Y6Sb2Te3S in C2/m was studied in r2SCAN+rVV10, where its absorption of a small sphere in water (400 to 700 nm) equals 15 μm²/μm³ and its absorption of a small sphere in water (700 to 1350 nm) equals 15 μm²/μm³.
K3LuB24 in Amm2 was studied in r²SCAN, where its absorption of a small sphere in water (400 to 700 nm) equals 6.8 μm²/μm³ and its absorption of a small sphere in water (700 to 1350 nm) equals 20 μm²/μm³.
Within r²SCAN, CuAg2GeS4 in I-4 is found to have an absorption of a small sphere in water (400 to 700 nm) of 5.2 μm²/μm³ and an absorption of a small sphere in water (700 to 1350 nm) of 16 μm²/μm³.
Within r²SCAN, Cu4Er3Si4 in Immm is found to have an absorption of a small sphere in water (400 to 700 nm) of 12 μm²/μm³ and an absorption of a small sphere in water (700 to 1350 nm) of 5.0 μm²/μm³.
InAgNi in Cmcm was studied in r²SCAN, where its absorption of a small sphere in water (400 to 700 nm) equals 18 μm²/μm³ and its absorption of a small sphere in water (700 to 1350 nm) equals 7.7 μm²/μm³.
Within r²SCAN, AuCuV2 in P4mm is found to have an absorption of a small sphere in water (400 to 700 nm) of 9.9 μm²/μm³ and an absorption of a small sphere in water (700 to 1350 nm) of 2.8 μm²/μm³.
AlGa2PtSc3Ge2 in Amm2 was studied in r²SCAN, where its absorption of a small sphere in water (400 to 700 nm) equals 10 μm²/μm³ and its absorption of a small sphere in water (700 to 1350 nm) equals 4.3 μm²/μm³.
AgLa2Sb4 in P-4m2 was studied in r2SCAN+rVV10, where its absorption of a small sphere in water (400 to 700 nm) equals 18 μm²/μm³ and its absorption of a small sphere in water (700 to 1350 nm) equals 8.0 μm²/μm³.
Within r²SCAN, Au6MgCa in P4/mmm is found to have an absorption of a small sphere in water (400 to 700 nm) of 30 μm²/μm³ and an absorption of a small sphere in water (700 to 1350 nm) of 2.1 μm²/μm³.
GaPdMg3 in Pm was studied in r²SCAN, where its absorption of a small sphere in water (400 to 700 nm) equals 12 μm²/μm³ and its absorption of a small sphere in water (700 to 1350 nm) equals 3.3 μm²/μm³.
Al3Ag in P-1 was studied in r²SCAN, where its absorption of a small sphere in water (400 to 700 nm) equals 7.2 μm²/μm³ and its absorption of a small sphere in water (700 to 1350 nm) equals 1.6 μm²/μm³.
Within r²SCAN, Zn2Ir5SiB2 in P4/mbm is found to have an absorption of a small sphere in water (400 to 700 nm) of 12 μm²/μm³ and an absorption of a small sphere in water (700 to 1350 nm) of 6.7 μm²/μm³.
Al3PtLa3Ge2 in P-62m was studied in r²SCAN, where its absorption of a small sphere in water (400 to 700 nm) equals 11 μm²/μm³ and its absorption of a small sphere in water (700 to 1350 nm) equals 3.5 μm²/μm³.
Within r²SCAN, Sc5Sb4Se in Immm is found to have an absorption of a small sphere in water (400 to 700 nm) of 13 μm²/μm³ and an absorption of a small sphere in water (700 to 1350 nm) of 5.8 μm²/μm³.
Within r²SCAN, TiNb14In in P4/mmm is found to have an absorption of a small sphere in water (400 to 700 nm) of 13 μm²/μm³ and an absorption of a small sphere in water (700 to 1350 nm) of 3.3 μm²/μm³.
Zn15Ni2La2 in R-3m was studied in r²SCAN, where its absorption of a small sphere in water (400 to 700 nm) equals 15 μm²/μm³ and its absorption of a small sphere in water (700 to 1350 nm) equals 4.2 μm²/μm³.